Calculated properties

## monoclinic Si2CGe (010) surface [Cm], 5.2 Å thick film
GGA-PBEsol results
density of states within about 0.2 eV of the Fermi level: 0.206 states/eV per atom

## tetragonal Ga2NAs [P-4m2], neutral vacancy on the N sublattice, vs. pure elements, 32 atoms/cell
PET-MAD-S 1.6 (machine-learned potential) results
formation energy: 1.4 eV